Crystal, Space group, Case, Theory, Remark, Result
HfP2O6ClF, P3m1, -, r²SCAN+D3(BJ), doubtful: the cell and its end members may not have kept one structure, "E_mix (ref. HfP₂O₆F₂ and HfP₂O₆Cl₂, both P3̄m1) -2.825 meV per atom"
ZnAl4GeN6, Cm, "As substituting for N (site 4 of 4), 1 in 18", DFT-HSE06, -, "unit-cell parameter a 5.512 Å; lattice parameter b 9.540 Å; length of lattice vector c 5.126 Å; doped-site bond distance d_avg, averaged over the 4 nearest neighbours 2.267 Å; atomic volume change ΔΩ/Ω_0 4.728 %"
BaAs₂P, C2/m, "(0 0 1) surface plane, t_film = 13.5 Å", DFT-PBEsol, -, CBM depth below vacuum 3.37 eV
Mn₉SiGe₂, P3̄m1, -, SOGGA11, -, magnetic moment 1.28 Bohr magnetons per atom